single Cu adatom on the Ru(0001) surface whose outermost layer is one-quarter Ag by transition-state theory on RPBE with PBEsol's prefactor (remark: not checked against measurements; the added element's arrangement is assumed) → rate per path of hopping in the easiest direction (25 °C) 140000 s⁻¹, rate per path of hopping in the easiest direction (100 °C) 4e+06 s⁻¹, rate per path of hopping in the easiest direction (250 °C) 1.8e+08 s⁻¹, rate per path of hopping in the easiest direction (400 °C) 1.4e+09 s⁻¹
first transition state for Si-C bond cleavage by F⁻ in the SiCN cluster model Si(NH2)3-CH2SiH3 in water, 3 further explicit waters, etchant at 1 mol/L, associative path; at this point: Si-F forms by ωB97M-V/SMD//B3LYP-D4 → Si-C Wiberg bond order (bond to the leaving group) 0.73, intrinsic atomic orbital charge on the central Si 1.66 e, intrinsic atomic orbital charge on the leaving C -1.11 e, Si-F Wiberg bond order (forming bond) 0.18
adatom on Co(0001), reaction Co* + CO(g) → Co(CO)(g) at the added Co atom (originally bonded to 3 Co), 1.31 nm^2 surface supercell by RPBE//r²SCAN+rVV10 (remark: not checked against measurements) → overall reaction energy per atom removed 1.67 eV
a-Si2N2O (NH2: 1.7 nm⁻², OH: 3.4 nm⁻², NH: 3.4 nm⁻²), reaction N-H* + Si3H8 → N-SiH2(SiH3)* + SiH4, simulation cell cross-section 1.18 nm² by optB88-vdW//r²SCAN+rVV10 (remark: not checked against measurements; its edge-sharing tetrahedra may be unusually reactive; one patch of a glass that a learned potential made; the slab has a lower form) → reaction energy (from the separated reactants to the adsorbed products) -0.91 eV, reaction energy (from the separated reactants to the separated products) -0.56 eV, desorption energy of the gaseous product 0.35 eV
amorphous SiO2 with 4.1 OH groups/nm², surface O atom (bonded to Si, and to Sn of the adsorbate; 0.2 Å below the adsorbate-free surface's top heavy atom; one of 2 alike) beside the adsorbed product of the step O-H* + O-Sn(NMe2)3* → (O)2Sn(NMe2)2* + HNMe2 (earlier: Sn(NMe2)4 binds at O-H and loses NMe2 as HNMe2), adsorbed at an areal density of 0.69/nm² by r²SCAN on r²SCAN+rVV10 geometries (remark: one small patch, and a learned potential made the glass; the surface is metastable, as it has a lower form; the product may have lower forms) → Bader charge of O (ground state) -1.45 e, Bader charge of O (with the core hole, counting its charge) -0.83 e, range of the initial-state O 1s shifts over the like atoms (highest less lowest) 0.15 eV
In-Ga-O in the amorphous phase (In:Ga at. ratio 1:5), O atom (bonded to 2 In and 1 Ga at 1.88 to 2.20 Å), pristine, quenched model 2 by r²SCAN with semicore states (remark: such values missed their lab check; a learned potential made the glass) → quadrupole coupling C_Q of ¹⁷O 5.46 MHz
wurtzite GaN [P63mc], Na on Ga's site, charge 0, spin 1, about Cs symmetry by r²SCAN on HSE06 geometries → net spin on all the Ga atoms -0.05 electrons, net spin on all the N atoms 2.01 electrons, net spin on all the Na atoms 0.04 electrons
substitutional silicon on the carbon site in the vicinity of the polar-face 4H-SiC/SiO2 interface, within the 4H-SiC layer, 6.4 Å from its Si-polar (0001) face adjoining SiO2 at interface 1, site bonded to 4 Si by HISS (remark: one site in one model; the same calculation in HSE06 missed its lab check) → effective correlation energy U (charge +1) 0.68 eV
Si-H oxidation in Si(GeH3)2(OH)-H (SiGe model cluster) by CH3COOOH(aq), 3 additional explicit water molecules, 1 M etchant, single-step oxidation, alternative to the lowest pathway found by r²SCAN-D4/SMD//B3LYP-D4 (remark: this method missed its lab check) → Gibbs energy barrier at 25 °C (largest rise from the reactants or any minimum reached first) 62.0 kJ/mol
InGaZnO4 in the amorphous phase, In atom (neighbours O at 2.09, 2.11, 2.12, 2.13 and 2.15 Å; nearest metal Ga at 2.93 Å; 2.5 Å from the defect) at an O vacancy (charge +1; the missing O was bonded to 1 In, 1 Ga and 2 Zn; nearest metals Ga at 1.9 Å, Zn at 2.0 Å, In at 2.5 Å, Zn at 2.6 Å and Zn at 3.3 Å) by HSE06 on r²SCAN geometries (remark: a learned potential made the glass; it may ionize in a larger cell; this form is never the stable one in HSE06) → net s spin on the atom (in its PAW sphere) 0.008 electrons, net p spin on the atom (in its PAW sphere) 0.004 electrons, net d spin on the atom (in its PAW sphere) 0.002 electrons
NiSi [Pnma, No. 62], (100) facet, outer planes as cut: Si/Si/Ni/Ni at depths of 0.0/0.7/1.6/1.7 Å, axes: 5.2 × 3.4 × 5.6 Å by RPBE//rev-vdW-DF2 (remark: not checked against measurements) → work function 4.92 eV [experimental value: NiSi (Pnma): work function 4.82 eV]
ZnO:Zr (P6₃mc) with [Zr] = 8.8×10²⁰ cm⁻³ (2.08% of Zn sites), neutral dopants in a periodic supercell, undoped r2SCAN lattice parameters, without SOC by HSE06 on r²SCAN geometries (remark: not checked against measurements) → Fermi level above the conduction band edge (undoped host with as many electrons in jellium) 1.507 eV